* AgRh(CO3)2 (P-31c): HSE06 calculated band gap 3.34 eV